Simulation summary

Calculations on Li3VO4·6H2O (R3, #146) with DFT-r2SCAN yield an rms displacement of H along c at 298 K of 0.171 Å and an rms thermal displacement of H atoms normal to the c axis at 298 K of 0.170 Å.

Calculations on Li2VO2(PO4) (Pna21, #33) with DFT-r2SCAN yield a √⟨u²⟩ per Cartesian component for Li at 0 K of 0.091 Å, a √⟨u²⟩ per Cartesian component for V at 0 K of 0.040 Å, a √⟨u²⟩ per Cartesian component for P at 0 K of 0.041 Å and a √⟨u²⟩ per Cartesian component for O at 0 K of 0.058 Å.